Simulation summary

Calculations on the reaction CH3CH2CH2C* → CH3CH2CHC* + H* on Ru(0001) with r²SCAN+rVV10//rev-vdW-DF2 (remark: not checked against measurements) yield a reaction energy relative to isolated adsorbed species, without coadsorbate interactions of -0.34 eV. Calculations on the reaction Mo(CO)6 → Mo(CO)6* (between the inhibitors) at a full inhibitor layer of C6H6 (bound by C6H6 → C6H5* + ½ H2; 2.6 per nm²) on bare Mo(110) surface (1.54 nm² surface unit cell) with optB88-vdW//r²SCAN+rVV10 (remark: not checked against measurements; the inhibitors move aside, over an unknown barrier) yield a reaction energy with the products still adsorbed, referenced to the separated reactants of -2.37 eV. With HSE06-D3(BJ)//r²SCAN+rVV10, we obtain for the etch step (*Si)SiF3 → *SiF + SiF2(g) (SiF2 leaving; once the site has reacted with 2 HF) on Si(100)-(2×1):H with one H on each dimer atom (surface unit cell of 1.18 nm²) (remark: r2SCAN+rVV10 missed its lab check on desorption) a ΔEr for forming the separated products of 2.25 eV and an energy change on desorption of the gaseous product of 0.44 eV. Calculations on the reaction Hf(NMe2)4 → C8H23HfN4* + H* (by C-H scission; Hf(NMe2)4 = tetrakis(dimethylamido)hafnium) at a full inhibitor layer of thiophene (bound by thiophene → C4H3S* + ½ H2; 4.7 per nm²) on bare Cu(111) (1.48 nm² cell) with r²SCAN+rVV10 (remark: not checked against measurements; a product has no bond to the surface, and might desorb; the inhibitors move aside, over an unknown barrier) yield a reaction energy with the products still adsorbed, referenced to the separated reactants of 0.80 eV. Calculations on the reaction N2* → 2 N* on Co/Si-terminated CoSi2(110) with r²SCAN+rVV10//rev-vdW-DF2 (remark: not checked against measurements) yield a reaction energy relative to isolated adsorbed species, without coadsorbate interactions of -0.32 eV. Calculations on the reaction Al(acac)(CH3)* → Al(acac)* + CH3* on Rh(111) (acac: acetylacetonate) with RPBE//rev-vdW-DF2 (remark: this method puts whole depositions too far uphill) yield a reaction energy relative to isolated adsorbed species, without coadsorbate interactions of -0.34 eV. Calculations on the reaction O-[C2H6ClSi]* + MoCl5 → O-MoCl4* + [C2H6ClSi]Cl at a full inhibitor layer of dichlorodimethylsilane (bound by SiMe2Cl2 + H* → SiC2H6Cl* + HCl; 2.8 per nm²), less one molecule per cell, on amorphous SiO2 with 4.1 OH per nm² (1.45 nm² cell) with r²SCAN+rVV10 (remark: not checked against measurements; one patch of a glass that a learned potential made; the slab has a lower form) yield a reaction energy with the products still adsorbed, referenced to the separated reactants of 0.12 eV and an overall reaction energy, separated reactants to separated products of -0.01 eV. Calculations on the surface reaction CHC(ads) + O(ads) → C2(ads) + OH(ads) on Ir(111) with r²SCAN+rVV10//rev-vdW-DF2 (remark: not checked against measurements) yield a reaction energy relative to isolated adsorbed species, without coadsorbate interactions of 0.94 eV. Calculations on the reaction [I]* + Hf(NMe2)4 → NMe2* + [I]Hf(NMe2)3 (Hf(NMe2)4 = tetrakis(dimethylamido)hafnium) at a full inhibitor layer of iodoethane (bound by EtI → C2H5* + I*; 1.7 per nm²) on amorphous HfO2 with 6.7 OH/nm² (1.19 nm² surface unit cell) with r²SCAN+rVV10 (remark: not checked against measurements; one patch of a glass that a learned potential made; other bonds change too) yield an overall reaction energy, separated reactants to separated products of -0.84 eV. With r²SCAN+rVV10//rev-vdW-DF2, we obtain for the reaction TiNI* + H* → TiN* + HI* on N/Ti-terminated TiN(100) (remark: this method puts whole depositions too far uphill) a reaction energy relative to isolated adsorbed species, without coadsorbate interactions of 2.73 eV. Calculations on the ligand-loss step Al(N(CH3)2)3Cl(ad) → Al(N(CH3)2)2Cl(ad) + N(CH3)2(ad) on the Al/Ni-terminated NiAl(110) slab with rev-vdW-DF2 (remark: this method puts whole depositions too far uphill) yield a reaction energy relative to isolated adsorbed species, without coadsorbate interactions of -0.50 eV. With PBE0-D3(BJ) on r²SCAN+rVV10 geometries, we obtain for the reaction P=O + HF → P(F)-OH of one molecule with one P=O bond in borophosphosilicate glass with three B and two P to 14 Si (modelled as Si28B6P4O75) (at one 1.45 Å bond picked for a low transition state, with the attacked P bonded to 4 O, and the double bond's O to 1 P) (remark: the same calculation in r2SCAN+rVV10 missed its lab check on reaction energies; the glass is a bond-switching model) an energy change on reaction, starting from the free gas and the gas-free glass (negative when favoured) of 0.13 eV. With r²SCAN+rVV10//rev-vdW-DF2, we obtain for the dissociation of adsorbed WOF3 into adsorbed WOF2 and F on W(110) (remark: this method puts whole depositions too far uphill) a reaction energy relative to isolated adsorbed species, without coadsorbate interactions of 0.18 eV.